DFT results

We ran PBEsol on Cs substituting for Ba (12-fold site) in Ba2Ta2O7 in Cmcm (1 in 8) (remark: doubtful: the moment doesn't fit the electron count, so bands are partly filled on this k-mesh) and found that its total spin moment per cell is 0.569 μB and its largest local magnetic moment (spin contribution) is 0.042 μB.